DFT results

When a recoiling O atom in InGaZnO4 (layered, Ga/Zn-ordered structure, axes b < a < c, bonded to 2 Ga and 2 Zn, 182-atom cell at 0 K, kicked along [0.39 -1 -0.17], 62° from pointing at a bonded neighbour, on a line that passes 0.5 Å from the O atom 4.2 Å ahead, one trajectory after a recoil of 14.3 eV) is calculated with r²SCAN molecular dynamics (remark: may be off, as a trajectory didn't conserve energy well), the closest In-In approach in the cell is 3.18 Å, the closest In-O approach in the cell is 1.95 Å, the closest In-Zn approach in the cell is 3.28 Å, the closest O-O approach in the cell is 1.33 Å, the closest O-Zn approach in the cell is 1.64 Å and the closest Zn-Zn approach in the cell is 2.68 Å.